calcium ruthenium oxide (Ca₃RuO₆) (R-3) was studied in r2SCAN+rVV10, where its calculated widest band gap in the vicinity of the Fermi level equals 0.626 eV and its calculated energy gap between occupied and unoccupied states equals 0.000 eV.
Within PBEsol, the neutral Hg_{Te} defect (site 4 of 5) in Hg₇Se₂Te₅ (Cm) (42-atom supercell, referenced to the pure elements) (remark: doubtful) is found to have an E_f of 1.51 eV.
Within rev-vdW-DF2, the intermetallic Pd₂Ga₂Al(11-20) surface (P-3m1) (thickness t = 8.4 Å) (remark: doubtful: it includes the strain energy of another functional's geometry) is found to have a surface formation energy of 1.26 J/m2.
Within r2SCAN, In₄N₂PAs (P1) is found to have a DOS within ~0.4 eV of EF of 0.121 states/eV per atom.
In the lab, undoped In2S3 (β, I41/amd) shows a band gap of 2.0 eV. Within PBEsol, the neutral V_{In} defect in indium(III) sulfide (Cm) (35-site supercell) is found to have a calculated widest band gap in the vicinity of the Fermi level of 0.771 eV and a calculated energy gap between occupied and unoccupied states of 0.239 eV.
In₂PAs (Pmn2₁) was studied in HISS, where its calculated energy gap equals 1.05 eV.
the CoSc₂SiGe(010) surface (C2/m) (thickness t = 7.9 Å) was studied in r2SCAN+rVV10, where its vacuum work function equals 4.20 eV.
In experiments on W (Im-3m), the mean surface energy is 2.8 J/m² (solid-vapor surface). the A15 tungsten(110) surface (thickness t = 11.6 Å) was studied in r2SCAN, where its surface formation energy equals 3.85 J/m2.
Within r2SCAN, the Fe_{Ti} defect in magnesium lutetium titanium oxide (MgLu₂TiO₆) (P2₁/c) (sublattice concentration 1/4) (remark: doubtful) is found to have a total spin moment ms of the cell of 4 μB and a largest local magnetic moment (spin contribution) of 3.249 μB.
The neutral Oᵢ defect in intermetallic CaCu₂In (Pmma) (32-atom supercell, referenced to the pure elements) was studied in PBEsol, where its E_f equals -3.04 eV.
Within HISS+SOC, intermetallic PdCu₃ (I4/mmm) is found to have a DOS within ~0.2 eV of EF of 0.207 states/eV per atom and an average vF of 12.28 10⁵ m/s.
The neutral Ti_{Nb} defect (next to 4 Nb and 10 Ti) in intermetallic Ti₅Nb₅Mo₂ (C2/m) (36-atom supercell, referenced to the pure elements) was studied in SevenNet-l3i5 (machine-learned potential), where its E_f equals 0.14 eV.
Within r2SCAN, the intermetallic TiTa₆W₅(001) surface (Immm) (thickness t = 13.6 Å) is found to have a DOS within ~0.2 eV of EF of 0.923 states/eV per atom.
A slab cut parallel to the (110) plane of intermetallic Rb₃Bi (ca. 10 Å thick, outermost rubidium exchanged for potassium) was studied in vdW-DF3-opt1, where its DOS within ~0.2 eV of EF equals 0.663 states/eV per atom.
the lead(IV) oxide(100) surface (Pnma) (thickness t = 12.2 Å) was studied in MS-B86bl, where its vacuum work function equals 6.77 eV.
Within LDA, a (100)-oriented surface of calcium manganese rhodium phosphide (CaMnRhP₂) (I-4m2) (thickness t = 7.9 Å) (remark: doubtful) is found to have a vacuum work function of 4.19 eV.